| crystal | case | method | remark | result |
|---|---|---|---|---|
| thermal ALD of RuAl on Al/Ru-terminated RuAl(110) from [RuCl2(CO)3]2, then Al(CH3)3 | doses: 10 Pa for 2 s then 100 Pa for 10 s, with 5 s purges | a mean-field microkinetic model on optB88-vdW//rev-vdW-DF2 (worse than guessing on published processes) | this model missed its lab check; growth from the precursor alone may be false; the model has no sink for the precursor's carbon, so any that stays limits growth; saturation is unsure, as dense layers rebuild the surface; no growth of RuAl, with solid C favoured; that may be false, as this functional puts deposition too far uphill | net Al GPC at 400 °C 0.00 atoms/nm²; net Ru GPC at 400 °C 0.00 atoms/nm² |
| thermal ALD of RhAl on Al/Rh-terminated RhAl(110) from [RhCl(PF3)2]2, then Al(CH3)3, then H2 | doses: 10 Pa for 2 s then 100 Pa for 10 s then 100 Pa for 10 s, with 5 s purges | a mean-field microkinetic model on r²SCAN+rVV10//rev-vdW-DF2 (worse than guessing on published processes) | this model missed its lab check; growth from the precursor alone may be false; self-limited growth, off the film's composition, with solid Rh2P favoured; not yet steady | net Al GPC at 100 °C 0.063 atoms/nm²; net Rh GPC at 100 °C 0.84 atoms/nm² |
| NiAl film grown by thermal ALD from sequential NiCl2 and AlH(CH3)2 exposures, in that order, on Al-terminated NiAl(100) | doses: 10 Pa for 2 s then 100 Pa for 10 s, with 5 s purges | a mean-field microkinetic model on r²SCAN+rVV10//rev-vdW-DF2 (worse than guessing on published processes) | this model missed its lab check; growth may be false or begin too cold, as the functionals may put it too far downhill; growth from the precursor alone may be false; saturation is unsure, as dense layers rebuild the surface; growth; the amount may depend on the film's assumed reach; the co-reactant alone keeps depositing its own metal | net Al GPC at 100 °C 6.3 atoms/nm²; net Ni GPC at 100 °C 8.1 atoms/nm² |
| thermal ALD of CuAl2 on Al/Cu-terminated θ-CuAl2(101) from [CuI]3, then Al(CH3)2Cl, then H2 | doses: 10 Pa for 2 s then 100 Pa for 10 s then 100 Pa for 10 s, with 5 s purges | a mean-field microkinetic model on rev-vdW-DF2 (worse than guessing on published processes) | this model missed its lab check; growth may be false or begin too cold, as the functionals may put it too far downhill; growth from the precursor alone may be false; saturation is unsure, as dense layers rebuild the surface; by-products leave only because the model's crowding weakens their binding; unlimited, CVD-like growth from an endless supply of gas, off the film's composition, with solid C favoured | net Al GPC at 200 °C 0.00 atoms/nm²; net Cu GPC at 200 °C 310 atoms/nm²; net Al GPC at 300 °C 0.80 atoms/nm²; net Cu GPC at 300 °C 15000 atoms/nm²; net Al GPC at 400 °C 100 atoms/nm²; net Cu GPC at 400 °C 51000 atoms/nm² |
| thermal ALD of TiAl on Al-terminated γ-TiAl(110) using Ti(CH3)Cl3 followed by Al(CH3)3 | doses: 10 Pa for 2 s then 100 Pa for 10 s, with 5 s purges | a mean-field microkinetic model on RPBE//rev-vdW-DF2 (worse than guessing on published processes) | this model missed its lab check; growth from the precursor alone may be false; the model has no sink for the precursor's carbon, so any that stays limits growth; saturation is unsure, as dense layers rebuild the surface; the cycles deposit an excess of the co-reactant's metal, with solid C favoured; the co-reactant alone keeps depositing its own metal; the precursor alone deposits more if its residues can form a compound; not yet steady | net Al GPC at 400 °C 1.4 atoms/nm² |
| thermal ALD of CuAl on Al/Cu-terminated η2-CuAl(001) (axes b < c < a) from Cu(dmap)2, then AlH(CH3)2 | doses: 10 Pa for 2 s then 100 Pa for 10 s, with 5 s purges, dmap: 1-dimethylamino-2-propoxide | a mean-field microkinetic model on rev-vdW-DF2 (worse than guessing on published processes) | this model missed its lab check; growth from the precursor alone may be false; the precursor already loosens a ligand as it lands; the model has no sink for the precursor's carbon, so any that stays limits growth; saturation is unsure, as dense layers rebuild the surface; by-products leave only because the model's crowding weakens their binding; unlimited, CVD-like growth from an endless supply of gas, off the film's composition, with solid C favoured; the co-reactant alone keeps depositing its own metal | net Al GPC at 300 °C 840000 atoms/nm²; net Cu GPC at 300 °C 31 atoms/nm² |